revTPSS predicts that YBiO2Se (Cmcm) (remark: doubtful: it includes the strain energy of another functional's geometry) has an energy of mixing from Bi2O2Se and Y2O2Se in the I4/mmm structure of 11.60 meV/atom.